At the HSE06 hybrid DFT level, a (11-20)-oriented slab of SnPdSe2 (~8 Å thick, indexed on the ordered crystal's axes) shows an E_vac − E_F of 4.58 eV.
At the HISS level, the PdPtLa2 (11-20) surface [R-3m] (t_film = 4.2 Å) shows an E_vac − E_F of 3.23 eV.
At the HSE06 hybrid DFT level, a (100)-oriented slab of HfNiAs2 (film thickness ~10 Å, plane indexed on the ordered lattice, P replacing the outermost As atoms) shows an E_vac − E_F of 4.59 eV.
According to vdW-DF2, the NiTiSc (001) surface [Pnma] (t_film = 3.7 Å) has an E_vac − E_F of 3.38 eV.
At the DFT (PBEsol) level, the (100) surface of MnCo4Ni4 [I4/mmm] (3.7 Å film) shows an E_vac − E_F of 4.61 eV.
According to HSE06 hybrid DFT, the (100) surface of BaPt4Si4 [I4/m] (8.4 Å film) has an E_vac − E_F of 4.11 eV.
At the r2SCAN+SOC level, the Bi2GaIn8 (010) surface [Immm] (t_film = 8.0 Å) shows an E_vac − E_F of 3.95 eV.
According to r2SCAN meta-GGA, the RhFeTi4 (110) surface [P4/mmm] (t_film = 4.2 Å) has an E_vac − E_F of 4.14 eV.